Computed values

surface reaction Ru(dmbd)(CO)3* -> Ru(CH3C(CH2)C(CH2)CH2)(CO)3* + H* over the (10-15) facet of Ru precovered with 5.9 CO per nm², 1.69 nm² cell, dmbd: 2,3-dimethylbutadiene; harmonic transition-state theory on RPBE//rev-vdW-DF2 (remark: any barrier to entering the layer is left out; may be too fast, as any rise to the separated fragments isn't counted); log₁₀ of the reaction probability per gas-surface collision at 300 °C, without blocking by the layer -8.5
(CH3)3CNH2* → CH3C(CH2)(CH3)NH2* + H* on Rh(111) already carrying 7.9 × 10¹⁴ CO/cm², 1.01 nm² cell; harmonic transition-state theory on rev-vdW-DF2 (remark: this method missed its lab check on clean surfaces' barriers; any barrier to entering the layer is left out; may be too fast, as any rise to the separated fragments isn't counted); log₁₀ of the reaction probability per gas-surface collision at 300 °C, without blocking by the layer 0.0
HCOOH* → HCOO* + H* on Mo(110) already carrying 1.8 × 10¹⁴ CH2CHCHCH2/cm², 1.12 nm² cell; harmonic transition-state theory on optB88-vdW//rev-vdW-DF2 (remark: the same calculation in rev-vdW-DF2 missed its lab check on clean surfaces' barriers; the layer has a lower arrangement that the search missed; any barrier to entering the layer is left out); log₁₀ of the reaction probability per gas-surface collision at 300 °C, without blocking by the layer 0.0
reaction Ir(MeCp)(cod)* → Ir(cyclo[CCH2CH2CHCHCH2CH2CH])(MeCp)* + H* on Ir(211) precovered with 7.7 O per nm², 1.82 nm² cell, cod: 1,5-cyclooctadiene; harmonic transition-state theory on RPBE//rev-vdW-DF2 (remark: may be too fast, as any rise to the separated fragments isn't counted); log₁₀ of the reaction probability per gas-surface collision at 300 °C, without blocking by the layer -48.3
SiCl4(ads) → SiCl3(ads) + Cl(ads) on Si-terminated NbSi2(10-12), CH3O-precovered at 3.9 nm⁻², 1.53 nm² cell; harmonic transition-state theory on RPBE//rev-vdW-DF2 (remark: may be too fast, as any rise to the separated fragments isn't counted); log₁₀ of the reaction probability per gas-surface collision at 300 °C, without blocking by the layer -16.1
elementary step Si3H8(ads) → SiH3SiHSiH3(ads) + H(ads) on NiSi(111) terminated by both Ni and Si, at a 1-dimethylamino-2-propoxide precoverage of 1.9 nm⁻², 1.54 nm² cell, dmap: 1-dimethylamino-2-propoxide; harmonic transition-state theory on r²SCAN+rVV10//rev-vdW-DF2 (remark: the same calculation in rev-vdW-DF2 missed its lab check on clean surfaces' barriers; the layer has a lower arrangement that the search missed; any barrier to entering the layer is left out); log₁₀ of the reaction probability per gas-surface collision at 300 °C, without blocking by the layer -2.0